a free-standing (111) film of 5 cation layers cut from non-polar orthorhombic (Pbcn) HfO2, indexed on a 4.9 × 5.7 × 5.2 Å cell, with 2 H2O taken up on each face per 48 Å² cell / r2SCAN+rVV10 (remark: not checked against measurements) / eff. coordination no., cation layer 1 from the surface, avg. of both faces 5.5 / eff. coordination no., cation layer 2 from the surface, avg. of both faces 5.9 / eff. coordination no., cation layer 3 from the surface, avg. of both faces 5.9
vacuum-separated ZrO2 (011) slab containing 6 cation layers and constructed from the monoclinic structure (space group P21/c), nothing adsorbed on either face / r2SCAN+rVV10 (remark: not checked against measurements) / eff. coordination no., cation layer 1 from the surface, avg. of both faces 5.2 / eff. coordination no., cation layer 2 from the surface, avg. of both faces 6.45 / eff. coordination no., cation layer 3 from the surface, avg. of both faces 6.8
free-standing (011) slab of polar orthorhombic (Pca21) Hf0.5Zr0.5O2 with 6 cation layers, polar along c, Hf and Zr ordered in alternate layers, positive face carrying 1 extra OH⁻ and negative face 1 extra H⁺ per 37 Å² / r2SCAN+rVV10 (remark: not checked against measurements) / effective coordination number (ECN) in cation layer 1, counting from the positively polarised face 5.6 / effective coordination number (ECN) in cation layer 2, counting from the positively polarised face 6.5 / effective coordination number (ECN) in cation layer 3, counting from the positively polarised face 6.8 / effective coordination number (ECN) in cation layer 4, counting from the positively polarised face 6.6 / effective coordination number (ECN) in cation layer 5, counting from the positively polarised face 6.8 / effective coordination number (ECN) in cation layer 6, counting from the positively polarised face 5.3